DFT results

When the (10-11) surface of Mo2N (R-3m) (9.8 Å film) is calculated with DFT-PBE, the density of states within about 0.2 eV of the Fermi energy is 0.643 states/eV per atom. We ran PW91 on the (100) surface plane of vanadium ruthenium cobalt germanide V2RuCoGe2 (Pmn21) (film thickness 9.4 Å) and found that its density of states within about 0.2 eV of the Fermi energy is 1.050 states/eV per atom.